First-principles data

Q: What does r²SCAN with spin–orbit coupling give for PbS2 in Pa-3?
A: The valence split off energy is 0.048 eV, the valence spin splitting is 0.00 meV, the valence spin splitting coefficient α is 0.00 eV Å, the conduction spin splitting is 0.00 meV and the conduction spin splitting coefficient α is 0.00 eV Å.

Q: What does r2SCAN give for CdHPO3 in R-3?
A: The elastic constant (C11) is 99.5 GPa, the elastic constant (C12) is 52.9 GPa, the elastic constant (C13) is 51.2 GPa, the elastic constant (C33) is 97.2 GPa, the elastic constant (C44) is 28.5 GPa and the elastic constant (C14) is -8.9 GPa.